Computed values

orthorhombic OSY (space group Cmce) | r²SCAN | volume 17 Å³/atom
ThRh2Si2 (space group I4/mmm), (001) surface | r²SCAN | work function 2.6 eV
tetragonal intermetallic Ti$_5$Ga$_3$ (space group I4/mcm) | r²SCAN | energy of formation -0.5 eV/atom
monoclinic strontium platinum arsenide (SrPt$_2$As$_2$) (space group P2$_1$/c), (010) facet | r²SCAN | surface energy 0.7 J/m2
tetragonal intermetallic TiAu$_4$ (space group I4/m), (110) facet | r²SCAN | surface energy 1.3 J/m2
Th2C (space group R-3m) | vdW-DF3-opt2 | density 10.97 g/cm³ | energy above competing phases 36 meV/atom | states at Fermi level 1.21 per eV per atom
rhombohedral CaO$_8$P$_2$Sr$_2$ (space group R-3m) | r²SCAN | density 4.18 g/cm³ | energy above competing phases 14 meV/atom | cohesive energy 5.85 eV/atom
tetragonal intermetallic RhCu$_2$Zn$_5$ (space group I4/mmm) | r2SCAN+rVV10 | energy of formation -0.2 eV/atom
trigonal LaO$_6$ScTe (space group P-31c) | HSE | computed least direct gap 5.45 eV
Cu4Te3S (space group Pmn21) | HSE | computed band gap 0.8 eV
monoclinic strontium copper iron oxide (Sr$_7$Cu$_{16}$FeO$_{24}$) (space group Cm) | r2SCAN+U (remark: the magnetic order is undecided) | net moment 0.1 μB/atom
tetragonal AsCoOY (space group P4/nmm) | r²SCAN | shear modulus 56 GPa | Young's modulus 143 GPa
monoclinic gallium telluride (Ga$_2$Te$_3$) (space group Cc), (010) facet | r²SCAN | adsorption energy of whole CH4 in r2SCAN -0.10 eV
Ir3PrB2 (space group P6/mmm) | r2SCAN+rVV10 | energy of formation -0.7 eV/atom
trigonal titanium gallium nitride (Ti$_6$Ga$_2$N) (space group P-3m1) | r²SCAN | bulk modulus 139 GPa
cubic perovskite O$_3$PbZr | r2SCANh | computed band gap 3.5 eV
LiCa7Pt24O48 (space group Cmmm) | r²SCAN | net moment 0.0 μB/atom
Y4SiS3 (space group I4/mmm) | r2SCAN+rVV10 | volume 22 Å³/atom
CoFeGe4 (space group Cmmm) | r²SCAN | energy of formation 0.1 eV/atom
triclinic C$_{16}$CoO$_{48}$Ti$_7$ (space group P-1) | HSEsol (remark: the magnetic order is undecided) | net moment 0.1 μB/atom
tetragonal AlBCu$_2$Se$_4$ (space group I-4), (102) facet | r2SCAN+rVV10 | surface energy 0.6 J/m2
tetragonal strontium tin telluride (SrSn$_3$Te$_4$) (space group P4/mmm) | r2SCAN+rVV10 | energy of the cheapest swap of two unlike atoms 0.21 eV
NiCu3 (space group Pm-3m) | r²SCAN | density 9.32 g/cm³ | energy above competing phases 32 meV/atom | cohesive energy 4.04 eV/atom | states at Fermi level 0.47 per eV per atom
defect chalcopyrite In$_2$Se$_4$Zn, (102) facet | HSE06, as a correction to r2SCAN+rVV10 | ionisation energy by HSE06 6.53 eV | electron affinity by HSE06 4.59 eV